Calculated properties

Q: What does derived from the RPA on the spins' coupling (on r2SCAN+U's orbitals) give for Cs$_2$NiFeO$_4$ in P$\bar{1}$?
A: The energy gain of the best antiparallel spin arrangement over parallel alignment in the random phase approximation is 369 meV per magnetic atom.